DFT results

r²SCAN+D3(BJ)-ATM predicts that the (10-10) surface of Sr2Mg6Zn3 (space group P-62m) (22.1 Å film) (remark: doubtful: it includes the strain energy of another functional's geometry) has a surface energy per unit area of 0.8 J/m^2.